amorphous SiO2 with 4.1 OH per nm², reaction Ru(PhEt)(Et-chd) → Ru(PhEt)* + Et-chd (Ru(PhEt)(Et-chd) = (1-ethyl-1,4-cyclohexadiene)(ethylbenzene)ruthenium) at a full inhibitor layer of (dimethylamino)trimethylsilane (bound by SiMe3(NMe2) + H* → SiC3H9* + C2H7N; 2.8 per nm²), 1.45 nm² cell, gas at 10 Pa
functional: transition-state theory on rev-vdW-DF2//r2SCAN+rVV10
remark: not checked against measurements; a higher saddle may lie on the way; crowded by its periodic images; from a constrained structure, not a true saddle; one patch of a glass that a learned potential made; other bonds change too; the constraint may raise the top; the slab has a lower form; the top is only rough; with estimated vibrations
log10(r_net / s⁻¹) per site at 150 °C, competing reactions neglected: -46.9
log10(r_net / s⁻¹) per site at 250 °C, competing reactions neglected: -38.3
log10(r_net / s⁻¹) per site at 350 °C, competing reactions neglected: -32.5